Calculated properties

Calculations on an oxygen-site vacancy in Hf2ON2 (#139) with DD-RSH-CAM (remark: further charges may be stable) yield a transition level above valence band (+2/+1) of 0.13 eV, a transition level below conduction band (+2/+1) of 3.73 eV, a transition level above valence band (+1/0) of 2.18 eV and a transition level below conduction band (+1/0) of 1.67 eV.

With r²SCAN with HSE06 band edges, we obtain for fluorine substituting for oxygen in Ti3GeO8 (#21) (position 8l, fractional coordinates 0.25, 0.46, 0.75, optimal growth conditions for incorporating the defect) (remark: further charges may be stable) a formation energy with Fermi level in mid gap of -1.05 eV.

With DD-RSH-CAM, we obtain for O vacancy in DyOF (R-3m) (remark: further charges may be stable; 4f levels left out) a transition level above valence band (-1/-2) of 7.41 eV and a transition level below conduction band (-1/-2) of 1.08 eV.

With r2SCAN, we obtain for a (100) slab of GdP5 (#11) (top layer a half-occupied layer of Gd, then 3 P, 2 P, 2 P, 3 P, 2 Gd and 3 P, from the bulk band edges) an ionization potential of 4.29 eV.